Relaxed structures from a DFT study of an O vacancy near the interface of orthorhombic HfO2(100) on amorphous SiO2

They can include metastable forms and reference structures, such as a clean host or a free molecule. Learned potentials proposed many of the starting structures, and made any amorphous part.

A periodic cell (Hf50O173Si37, charge +2), relaxed in HSE06:
260
Lattice="11.2608 0 0 0.0512 11.2991 0 0 0 25.829" pbc="T T T"
O 2.997 5.93 0.032
O 6.562 1.367 0.082
O 9.13 2.33 0.144
O 9.703 7.934 0.113
O 4.979 7.642 0.153
O 7.262 8.84 0.152
O 11.27 10.08 0.239
O 5.331 4.344 0.285
O 0.466 6.835 0.273
O 2.498 10.91 0.338
O 8.601 11.238 0.461
Hf 1.234 5.04 0.943
Hf 3.535 9.195 0.892
Hf 2.333 1.769 0.986
Hf 9.215 4.182 1.037
Hf 6.628 10.658 1.168
Hf 10.373 0.598 1.348
Hf 5.765 2.81 1.342
Hf 4.63 5.895 1.308
Hf 8.146 7.418 1.352
Hf 11.217 8.42 1.444
O 4.15 1.74 1.878
O 10.945 3.953 1.947
O 1.881 8.647 1.923
O 6.495 6.457 2.008
O 7.518 3.414 2.256
O 5.059 10.09 2.265
O 0.807 1.068 2.425
O 1.979 3.3 2.488
O 2.923 5.569 2.465
O 8.787 5.602 2.603
O 4.135 7.795 2.563
O 6.456 0.952 2.654
O 9.631 7.934 2.695
O 7.412 9.205 2.669
O 10.531 10.297 2.69
O 9.643 1.774 2.894
O 5.142 4.264 2.909
O 0.576 6.528 2.853
O 2.895 10.935 3.148
Hf 4.523 0.569 3.63
Hf 0.214 2.836 3.618
Hf 6.982 5.17 3.642
Hf 2.386 7.375 3.598
Hf 5.587 8.618 3.852
Hf 7.871 1.868 3.96
Hf 3.335 4.103 3.978
Hf 9.047 9.558 4.012
Hf 1.127 10.851 3.993
Hf 10.214 6.282 4.058
O 3.521 2.073 4.524
O 10.293 4.256 4.516
O 5.837 6.64 4.502
O 1.168 8.804 4.466
O 8.121 11.224 4.532
O 0.423 1.29 4.998
O 7.219 3.588 4.959
O 2.729 5.848 5.017
O 5.081 10.324 4.953
O 1.612 3.562 5.199
O 8.383 5.812 5.204
O 9.568 7.995 5.164
O 3.9 8.129 5.151
O 6.108 1.343 5.262
O 10.616 10.313 5.321
O 7.179 8.907 5.39
O 9.112 2.078 5.684
O 4.651 4.334 5.654
O 0.205 6.521 5.696
O 2.388 11.085 5.713
Hf 4.517 6.379 6.24
Hf 6.801 10.936 6.248
Hf 2.255 1.82 6.276
Hf 9.032 4.082 6.287
Hf 0.062 8.597 6.325
Hf 10.257 0.664 6.62
Hf 5.76 2.916 6.627
Hf 8.049 7.402 6.624
Hf 3.593 9.689 6.589
Hf 1.323 5.129 6.662
O 6.35 6.261 7.095
O 1.913 8.544 7.103
O 4.067 1.77 7.175
O 10.855 4.002 7.164
O 8.6 10.821 7.157
O 0.778 1.165 7.568
O 7.545 3.458 7.645
O 3.107 5.683 7.626
O 5.371 10.229 7.562
O 9.833 7.939 7.659
O 8.698 5.69 7.813
O 4.239 7.976 7.788
O 10.956 10.197 7.825
O 6.462 1.183 7.902
O 1.948 3.4 7.905
O 7.442 8.578 8.239
O 0.736 6.273 8.321
O 3.041 10.8 8.342
O 9.689 1.784 8.378
O 5.189 3.963 8.385
Hf 4.699 0.662 8.929
Hf 0.154 2.885 8.936
Hf 6.879 5.202 8.895
Hf 2.484 7.414 8.863
Hf 9.159 9.715 8.876
Hf 10.143 6.397 9.189
Hf 1.196 10.792 9.151
Hf 7.859 1.923 9.329
Hf 5.645 8.676 9.267
Hf 3.382 4.016 9.353
O 1.175 8.738 9.622
O 5.645 6.59 9.653
O 10.247 4.337 9.813
O 8.198 11.231 9.915
O 3.484 1.956 9.965
O 0.595 1.233 10.081
O 2.695 5.819 10.216
O 9.523 8.146 10.21
O 5.123 10.442 10.182
O 10.632 10.351 10.344
O 7.247 3.704 10.357
O 8.347 5.951 10.371
O 3.844 8.176 10.476
O 6.119 1.457 10.567
O 1.573 3.535 10.598
O 6.956 8.921 10.895
O 4.614 4.3 11.02
O 11.234 6.545 10.995
O 9.073 2.197 11.119
O 2.214 10.815 11.092
Hf 4.407 6.392 11.414
Hf 0.094 8.64 11.421
Hf 2.132 1.549 11.504
Hf 8.973 4.258 11.481
Hf 6.673 10.924 11.627
Hf 9.921 0.41 11.677
Hf 1.197 5.257 11.847
Hf 8.174 7.536 11.826
Hf 5.855 3.041 12.095
O 6.323 6.347 12.123
O 1.793 8.197 12.249
Hf 3.297 9.475 12.313
O 10.787 3.972 12.494
O 8.396 11.036 12.544
O 0.258 1.477 12.585
O 2.986 5.782 12.8
O 3.435 0.97 12.923
O 9.85 8.145 12.855
O 10.925 10.275 12.918
O 8.726 5.785 12.957
O 5.145 10.347 13.026
O 6.048 1.252 13.075
O 4.57 7.726 13.12
O 1.872 3.254 13.24
O 7.423 3.795 13.178
Si 0.257 2.861 13.403
O 4.5 3.387 13.549
Si 6.05 7.21 13.54
O 7.232 8.258 13.496
Si 4.759 0.496 13.747
O 0.789 5.818 13.76
Si 10.299 9.227 14.009
Si 7.77 5.135 14.125
O 2.692 9.828 14.166
Si 2.269 6.088 14.304
Si 3.137 3.469 14.373
O 6.436 5.994 14.579
O 0.318 8.669 14.798
O 10.977 2.645 14.852
O 9.17 9.531 15.119
O 2.876 4.85 15.15
O 2.549 7.404 15.165
Si 1.879 8.882 15.179
O 4.734 0.646 15.368
O 2.833 2.306 15.453
O 8.646 4.942 15.456
O 0.364 0.249 15.962
Si 11.011 1.718 16.178
Si 4.065 1.778 16.358
O 9.508 7.279 16.425
O 5.01 3.098 16.538
O 9.459 1.525 16.568
Si 9.201 8.863 16.614
Si 9.371 5.7 16.71
O 1.802 9.483 16.694
O 10.759 4.936 17.035
Si 0.565 10.424 17.145
O 0.546 2.572 17.289
O 7.443 2.995 17.321
O 7.785 9.038 17.421
O 10.43 9.607 17.381
Si 8.654 2.094 17.842
Si 5.989 3.506 17.76
O 3.636 1.325 17.861
Si 11.036 3.738 18.104
O 8.584 5.493 18.086
O 6.051 5.075 18.176
O 0.872 11.26 18.5
O 8.063 0.849 18.663
O 9.691 3.019 18.685
Si 7.094 8.804 18.889
O 5.507 2.662 19.048
Si 7.311 5.705 19.018
O 5.48 8.985 19.129
Si 4.196 1.771 19.338
O 0.666 4.24 19.327
O 7.307 7.274 19.329
O 1.28 6.808 19.649
O 7.811 9.836 19.908
O 0.564 9.281 20.03
Si 0.338 10.859 19.97
Si 8.483 11.296 19.976
O 10.057 11.178 20.133
O 4.626 0.463 20.158
Si 1.162 5.354 20.345
O 3.097 8.626 20.345
O 3.249 2.588 20.393
O 7.458 4.897 20.413
Si 1.564 8.146 20.513
Si 4.699 8.697 20.534
O 2.629 5.03 20.916
O 1.034 0.349 21.155
O 7.937 0.834 21.242
O 5.227 7.333 21.242
O 5.085 4.208 21.272
Si 3.547 3.825 21.425
O 0.166 5.467 21.631
Si 4.666 0.072 21.728
Si 6.603 4.47 21.712
O 5.054 9.806 21.668
O 1.11 7.871 22.054
O 7.233 3.143 22.391
O 3.269 0.299 22.468
Si 7.232 1.532 22.471
Si 1.694 0.533 22.594
O 5.734 0.946 22.57
O 6.54 5.683 22.794
Si 0.455 6.573 22.776
Si 5.513 6.93 22.773
O 3.306 3.619 23.03
O 1.407 1.991 23.244
O 4.12 6.626 23.518
O 6.206 8.145 23.627
O 10.383 6.78 23.673
O 1.181 10.752 23.691
O 8.099 1.114 23.794
O 1.619 6.122 23.798
Si 2.509 2.789 24.155
Si 2.868 6.863 24.51
O 2.71 8.389 25.038
O 3.381 1.794 25.067
Si 5.913 8.635 25.103
Si 10.213 6.449 25.255
Si 1.126 10.934 25.27
Si 8.092 1.251 25.37
O 1.827 3.51 25.538
O 10.698 4.849 25.545
O 5.255 10.091 25.489
O 0.506 1.124 25.735
O 8.603 5.866 25.82

A periodic cell (Hf50O173Si37, charge +1, net moment 1 μB), relaxed in HSE06:
260
Lattice="11.2608 0 0 0.0512 11.2991 0 0 0 25.829" pbc="T T T"
O 3.075 6.051 0.05
O 9.738 7.971 0.054
O 11.13 10.261 0.086
O 6.721 1.155 0.197
O 10.788 4.924 0.187
O 0.57 6.949 0.193
O 5.086 7.654 0.22
O 7.34 8.918 0.233
O 5.246 4.25 0.332
O 2.409 10.947 0.36
Hf 2.273 1.911 0.939
Hf 1.446 5.239 1.008
Hf 3.578 9.33 1.027
Hf 9.083 4.182 1.057
Hf 11.285 8.619 1.235
Hf 4.745 5.903 1.296
Hf 6.793 10.681 1.291
Hf 5.808 2.765 1.415
Hf 8.222 7.428 1.385
Hf 10.392 0.686 1.493
O 10.426 2.845 1.67
O 8.734 10.807 1.77
O 4.093 1.769 1.859
O 6.62 6.257 1.93
O 1.918 8.46 1.863
O 7.608 3.312 2.41
O 1.73 3.484 2.398
O 5.249 10.079 2.375
O 0.956 1.061 2.483
O 3.092 5.548 2.471
O 8.857 5.624 2.616
O 4.19 7.831 2.616
O 9.861 7.965 2.572
O 6.366 1.022 2.746
O 10.986 10.229 2.675
O 0.675 6.22 2.878
O 7.449 8.76 2.929
O 5.216 4.139 2.97
O 2.991 10.686 3.039
O 9.704 1.348 3.359
Hf 4.513 0.517 3.635
Hf 0.113 2.757 3.613
Hf 2.431 7.364 3.604
Hf 7.024 5.127 3.675
Hf 9.226 9.743 3.714
Hf 3.336 4.077 3.986
Hf 10.245 6.346 4.022
Hf 5.631 8.589 3.954
Hf 1.239 10.855 3.999
Hf 7.849 1.778 4.071
O 10.259 4.233 4.426
O 3.442 2.023 4.456
O 5.801 6.534 4.477
O 1.219 8.761 4.477
O 7.959 11.034 4.562
O 0.491 1.317 5.04
O 7.224 3.579 5.049
O 2.724 5.822 5.016
O 9.489 8.122 5.045
O 5.018 10.334 5.018
O 1.629 3.566 5.206
O 8.428 5.827 5.205
O 3.887 8.074 5.208
O 6.111 1.314 5.335
O 10.657 10.365 5.26
O 4.601 4.269 5.67
O 0.152 6.533 5.706
O 6.866 8.792 5.683
O 2.455 11.089 5.707
O 9.069 2.053 5.794
Hf 2.256 1.838 6.281
Hf 9.023 4.09 6.296
Hf 4.529 6.342 6.25
Hf 11.292 8.624 6.269
Hf 6.781 10.863 6.303
Hf 10.279 0.654 6.626
Hf 1.319 5.127 6.635
Hf 8.047 7.422 6.595
Hf 3.601 9.659 6.61
Hf 5.78 2.901 6.662
O 10.86 3.98 7.137
O 6.362 6.21 7.093
O 1.877 8.549 7.112
O 4.074 1.768 7.188
O 8.607 10.807 7.17
O 0.797 1.154 7.584
O 3.097 5.673 7.625
O 9.834 7.946 7.623
O 7.569 3.451 7.699
O 5.348 10.216 7.651
O 8.709 5.685 7.816
O 4.231 7.956 7.82
O 10.96 10.195 7.806
O 1.946 3.404 7.904
O 6.457 1.176 7.953
O 0.733 6.253 8.323
O 7.466 8.549 8.316
O 9.71 1.759 8.421
O 5.195 3.974 8.4
O 3.034 10.795 8.358
Hf 4.69 0.652 8.948
Hf 0.155 2.888 8.935
Hf 6.892 5.212 8.898
Hf 2.466 7.412 8.851
Hf 9.157 9.715 8.874
Hf 1.19 10.796 9.144
Hf 10.142 6.407 9.171
Hf 7.867 1.928 9.341
Hf 3.382 4.025 9.344
Hf 5.644 8.683 9.286
O 1.178 8.742 9.633
O 5.65 6.593 9.667
O 10.241 4.343 9.801
O 8.207 11.23 9.941
O 3.486 1.968 9.972
O 0.603 1.238 10.088
O 2.701 5.826 10.217
O 9.534 8.149 10.21
O 5.108 10.448 10.236
O 10.636 10.357 10.34
O 7.244 3.714 10.38
O 8.352 5.962 10.374
O 3.842 8.179 10.499
O 6.127 1.463 10.597
O 1.568 3.547 10.588
O 6.947 8.934 10.934
O 4.607 4.302 11.028
O 11.24 6.555 10.989
O 9.077 2.212 11.135
O 2.222 10.824 11.101
Hf 4.417 6.395 11.415
Hf 0.098 8.648 11.418
Hf 2.138 1.557 11.497
Hf 8.978 4.272 11.476
Hf 9.92 0.422 11.667
Hf 6.676 10.936 11.652
Hf 1.208 5.274 11.832
Hf 8.177 7.545 11.823
Hf 5.865 3.051 12.092
O 6.332 6.347 12.133
O 1.79 8.218 12.269
Hf 3.307 9.481 12.304
O 10.798 3.995 12.475
O 0.262 1.494 12.587
O 8.406 11.056 12.563
O 2.983 5.81 12.801
O 3.441 1.003 12.929
O 9.849 8.164 12.854
O 10.931 10.295 12.91
O 8.736 5.797 12.957
O 6.05 1.27 13.101
O 4.58 7.729 13.134
O 5.142 10.363 13.054
O 1.889 3.287 13.212
O 7.437 3.801 13.186
Si 0.276 2.89 13.378
Si 6.06 7.21 13.548
O 7.245 8.254 13.514
O 4.519 3.426 13.558
O 0.783 5.843 13.749
Si 4.754 0.516 13.758
Si 10.291 9.256 13.997
Si 7.782 5.143 14.121
O 2.691 9.85 14.168
Si 2.258 6.124 14.297
Si 3.144 3.513 14.353
O 6.448 5.994 14.589
O 11.031 2.714 14.843
O 0.301 8.707 14.809
O 2.872 4.886 15.143
O 9.155 9.57 15.1
O 2.525 7.433 15.175
Si 1.866 8.918 15.18
O 4.719 0.67 15.381
O 2.831 2.352 15.434
O 8.67 4.96 15.45
O 0.366 0.292 15.942
Si 11.047 1.775 16.154
Si 4.053 1.821 16.345
O 9.483 7.32 16.421
O 9.486 1.607 16.51
O 5.021 3.124 16.535
Si 9.168 8.905 16.592
Si 9.38 5.736 16.696
O 1.774 9.526 16.699
O 10.777 4.99 17.035
Si 0.53 10.468 17.132
O 0.576 2.622 17.277
O 7.458 3.011 17.319
O 7.74 9.091 17.38
O 10.393 9.65 17.367
O 3.594 1.396 17.845
Si 8.692 2.126 17.806
Si 6.004 3.512 17.757
Si 11.061 3.784 18.093
O 8.59 5.511 18.067
O 6.057 5.077 18.184
O 0.733 0.037 18.479
O 8.152 0.829 18.58
O 9.718 3.049 18.667
Si 7.048 8.844 18.849
O 5.532 2.645 19.036
Si 7.319 5.739 18.994
O 5.44 9.017 19.142
Si 4.183 1.808 19.316
O 0.692 4.284 19.316
O 7.281 7.313 19.252
O 1.241 6.861 19.68
Si 8.426 0.007 19.932
O 7.776 9.863 19.869
O 0.672 9.383 20.041
Si 0.326 10.936 19.975
O 4.54 0.458 20.096
O 10.03 11.132 20.204
Si 1.199 5.387 20.344
O 3.297 2.659 20.393
O 7.51 4.992 20.411
O 3.117 8.567 20.467
Si 1.552 8.178 20.57
Si 4.717 8.735 20.584
O 2.697 5.104 20.855
O 0.991 0.515 21.113
O 7.856 0.903 21.12
O 5.138 4.322 21.235
O 5.354 7.427 21.297
Si 3.609 3.911 21.406
Si 4.608 0.142 21.683
Si 6.648 4.57 21.706
O 0.264 5.425 21.672
O 5.045 9.886 21.684
O 0.977 7.909 22.07
O 7.259 3.211 22.324
O 3.217 0.379 22.418
Si 7.179 1.608 22.358
O 5.659 1.091 22.458
Si 1.657 0.69 22.556
O 6.614 5.752 22.819
Si 0.503 6.545 22.818
Si 5.62 7.029 22.836
O 3.379 3.701 23.008
O 1.403 2.167 23.178
O 4.22 6.723 23.559
O 8.006 1.125 23.681
O 10.444 6.551 23.746
O 6.3 8.234 23.708
O 1.138 10.923 23.654
O 1.756 6.231 23.775
Si 2.529 2.903 24.127
Si 2.961 7.003 24.534
O 3.303 1.804 25.005
O 2.831 8.513 25.079
Si 8.048 1.628 25.185
Si 5.966 8.704 25.196
Si 1.083 11.099 25.237
Si 10.274 6.447 25.359
O 8.118 3.191 25.458
O 1.91 3.669 25.499
O 5.272 10.12 25.598
O 0.505 1.273 25.744
O 8.666 5.919 25.802

A periodic cell (Hf50O173Si37), relaxed in HSE06:
260
Lattice="11.2608 0 0 0.0512 11.2991 0 0 0 25.829" pbc="T T T"
O 9.655 7.988 0.016
O 11.135 10.207 0.022
O 6.75 1.044 0.132
O 2.913 5.949 0.125
O 4.957 7.602 0.223
O 7.235 8.852 0.246
O 5.104 4.178 0.31
O 0.374 6.796 0.306
O 2.396 10.91 0.376
Hf 2.374 1.807 0.958
Hf 9.081 4.238 1.006
Hf 1.118 4.984 0.962
Hf 3.538 9.278 1.056
Hf 11.246 8.581 1.2
Hf 6.792 10.675 1.242
Hf 5.97 2.746 1.271
Hf 4.656 5.814 1.279
Hf 10.351 0.576 1.393
Hf 8.185 7.424 1.407
O 4.231 1.663 1.757
O 10.853 3.668 1.797
O 8.731 10.643 1.783
O 6.56 6.232 1.894
O 1.848 8.44 1.891
O 0.895 1.097 2.425
O 1.989 3.384 2.435
O 7.643 3.369 2.438
O 5.291 10.072 2.387
O 3.152 5.569 2.594
O 8.836 5.635 2.59
O 4.138 7.889 2.639
O 9.878 7.921 2.563
O 6.461 1.029 2.705
O 10.972 10.209 2.658
O 5.251 4.082 2.946
O 0.689 6.122 2.926
O 9.703 1.639 3.022
O 7.457 8.646 2.998
O 2.999 10.74 2.997
Hf 4.582 0.538 3.571
Hf 0.236 2.836 3.58
Hf 6.999 5.12 3.641
Hf 2.406 7.304 3.593
Hf 9.218 9.671 3.714
Hf 7.892 1.83 4.014
Hf 3.405 4.073 3.979
Hf 10.254 6.298 4.024
Hf 5.609 8.578 3.952
Hf 1.243 10.85 3.954
O 3.484 1.988 4.445
O 10.281 4.231 4.494
O 5.78 6.523 4.481
O 1.233 8.76 4.483
O 8.06 11.081 4.53
O 0.484 1.294 4.986
O 7.246 3.576 5.048
O 5.029 10.342 5
O 2.734 5.811 5.081
O 9.516 8.085 5.053
O 1.653 3.546 5.195
O 8.422 5.819 5.201
O 3.905 8.069 5.234
O 10.662 10.349 5.239
O 6.143 1.314 5.295
O 9.123 2.041 5.725
O 4.645 4.264 5.69
O 0.171 6.526 5.715
O 6.905 8.812 5.675
O 2.437 11.062 5.698
Hf 2.28 1.805 6.244
Hf 0.06 8.614 6.247
Hf 9.051 4.085 6.271
Hf 4.538 6.336 6.254
Hf 6.807 10.867 6.258
Hf 10.301 0.64 6.589
Hf 5.812 2.886 6.643
Hf 1.346 5.117 6.635
Hf 8.066 7.414 6.582
Hf 3.618 9.658 6.591
O 6.38 6.219 7.101
O 1.896 8.543 7.122
O 4.091 1.753 7.17
O 10.88 3.976 7.15
O 8.621 10.804 7.159
O 0.809 1.151 7.557
O 9.85 7.943 7.623
O 5.374 10.217 7.627
O 7.593 3.438 7.692
O 3.125 5.654 7.659
O 8.729 5.678 7.812
O 4.245 7.958 7.83
O 10.979 10.189 7.791
O 6.479 1.169 7.936
O 1.967 3.391 7.902
O 0.753 6.248 8.327
O 7.486 8.542 8.319
O 9.723 1.754 8.4
O 5.221 3.955 8.404
O 3.052 10.795 8.35
Hf 2.482 7.408 8.849
Hf 4.707 0.649 8.924
Hf 0.168 2.88 8.914
Hf 6.908 5.206 8.884
Hf 9.178 9.709 8.853
Hf 1.206 10.789 9.124
Hf 10.159 6.404 9.16
Hf 7.885 1.925 9.322
Hf 3.399 4.026 9.328
Hf 5.664 8.679 9.268
O 1.194 8.739 9.636
O 5.665 6.586 9.667
O 10.266 4.338 9.807
O 8.23 11.226 9.938
O 3.506 1.96 9.966
O 0.626 1.23 10.07
O 2.711 5.821 10.225
O 9.549 8.146 10.209
O 5.129 10.444 10.217
O 10.655 10.351 10.328
O 7.263 3.709 10.378
O 8.37 5.957 10.369
O 3.858 8.176 10.503
O 6.147 1.46 10.585
O 1.59 3.537 10.598
O 6.957 8.928 10.938
O 4.623 4.298 11.027
O 11.252 6.549 10.992
O 9.095 2.207 11.124
O 2.242 10.82 11.09
Hf 4.431 6.389 11.409
Hf 0.11 8.643 11.411
Hf 2.152 1.554 11.484
Hf 8.996 4.266 11.467
Hf 9.925 0.413 11.649
Hf 6.691 10.934 11.634
Hf 1.217 5.259 11.826
Hf 8.19 7.54 11.814
Hf 5.878 3.048 12.078
O 6.349 6.341 12.13
O 1.802 8.218 12.267
Hf 3.325 9.477 12.278
O 10.805 3.981 12.489
O 0.27 1.483 12.575
O 8.417 11.053 12.559
O 2.996 5.793 12.797
O 3.449 0.999 12.93
O 9.856 8.161 12.855
O 10.939 10.291 12.904
O 8.749 5.79 12.956
O 5.154 10.36 13.04
O 6.063 1.266 13.086
O 4.593 7.72 13.13
O 1.885 3.263 13.245
O 7.444 3.795 13.19
Si 0.271 2.865 13.388
Si 6.073 7.205 13.542
O 7.26 8.245 13.517
O 4.522 3.407 13.555
Si 4.769 0.514 13.746
O 0.795 5.831 13.748
Si 10.302 9.255 13.993
Si 7.79 5.14 14.116
O 2.713 9.843 14.15
Si 2.273 6.105 14.289
Si 3.154 3.491 14.364
O 6.452 5.987 14.585
O 10.98 2.665 14.841
O 0.316 8.704 14.799
O 2.883 4.871 15.145
O 9.177 9.58 15.108
O 2.542 7.419 15.159
Si 1.887 8.905 15.15
O 4.755 0.673 15.373
O 2.856 2.339 15.465
O 8.667 4.975 15.457
O 0.375 0.289 15.952
Si 11.023 1.757 16.175
Si 4.101 1.817 16.353
O 9.491 7.332 16.419
O 5.044 3.144 16.518
O 9.478 1.557 16.594
Si 9.195 8.919 16.603
Si 9.379 5.751 16.702
O 1.813 9.51 16.67
O 10.775 4.998 17.028
Si 0.578 10.451 17.121
O 0.558 2.625 17.28
O 7.477 3.068 17.302
O 7.782 9.116 17.418
O 10.437 9.646 17.368
Si 6.019 3.58 17.731
O 3.697 1.37 17.866
Si 8.671 2.16 17.851
Si 11.058 3.8 18.094
O 6.076 5.152 18.138
O 8.606 5.555 18.09
O 0.898 11.285 18.472
O 8.048 0.945 18.693
O 9.714 3.087 18.684
Si 7.088 8.885 18.892
O 5.546 2.756 19.031
Si 7.321 5.782 19.005
O 5.477 9.046 19.172
Si 4.26 1.838 19.337
O 0.691 4.311 19.31
O 7.31 7.351 19.305
O 1.308 6.872 19.663
O 7.815 9.913 19.902
Si 0.35 10.912 19.945
Si 8.438 0.075 19.992
O 0.564 9.333 20.038
O 10.068 11.242 20.077
O 4.747 0.556 20.162
Si 1.188 5.411 20.349
O 3.288 2.645 20.372
O 7.457 5.008 20.41
O 3.098 8.707 20.389
Si 1.567 8.207 20.542
Si 4.702 8.774 20.592
O 2.653 5.075 20.905
O 1.048 0.425 21.103
O 5.097 4.292 21.245
O 7.975 0.878 21.281
O 5.207 7.417 21.321
Si 3.572 3.875 21.424
O 0.202 5.505 21.636
Si 4.723 0.177 21.742
Si 6.605 4.562 21.71
O 5.069 9.9 21.698
O 1.088 7.92 22.067
O 7.258 3.228 22.318
O 3.289 0.442 22.383
Si 1.711 0.648 22.539
Si 7.289 1.628 22.507
O 5.786 1.029 22.604
O 6.521 5.75 22.814
Si 0.467 6.607 22.799
Si 5.483 6.992 22.859
O 3.343 3.652 23.019
O 1.375 2.116 23.137
O 4.101 6.66 23.609
O 1.229 10.873 23.641
O 10.371 6.771 23.656
O 6.177 8.193 23.721
O 8.189 1.313 23.808
O 1.624 6.194 23.83
Si 2.486 2.828 24.121
Si 2.848 6.913 24.626
O 3.274 1.712 24.956
O 2.686 8.434 25.145
Si 10.162 6.461 25.246
Si 5.859 8.648 25.217
Si 1.098 11.072 25.219
Si 8.252 1.629 25.399
O 1.858 3.549 25.496
O 10.639 4.828 25.531
O 5.172 10.064 25.606
O 0.502 1.229 25.741
O 7.774 3.197 25.697
O 8.592 5.93 25.797
